DFT-r2SCAN predicts that Co substituting for Sc at the (111) antiphase boundary in cubic scandium trialuminide (Al3Sc) (Pm-3m) (1/2[1-10] translation across the fault plane) has a μ(Co) at the nearest site to the fault plane of 1.25 μB and a magnetic moment of Co far from the fault of 0.69 μB.
DFT-r2SCAN predicts that Co replacing N (CoN) in tetragonal dititanium nitride (Ti2N) (P42/mnm) has a local magnetic moment on Co of 0.0 μB, a relaxation volume of 13.1 Å³ and a closest Co-Ti contact of 2.19 Å.